Calculated properties

## Pt3Pd12Ru in P4/mmm
r²SCAN results
N(EF) including spin-orbit coupling: 1.33 per eV per atom

## NiFr2Br5 in I4mm
r²SCAN+U+rVV10 results
magnetisation μ0M: 0.039 T

## Ga2Pt3PdLa2 in P3m1
r²SCAN results
bulk elastic modulus: 105 GPa

## magnesium sulfide in R3m
r²SCAN results
electron density-of-states effective mass: 0.28 m0
300 K effective density of conduction-band states NC: 3.8e+18 cm^-3
energy offset of the second conduction band from the first: 0.25 eV
effective mass of holes: 2.0 m0
hole density-of-states effective mass: 2.4 m0
effective density of states in the valence band at 300 K: 9.3e+19 cm^-3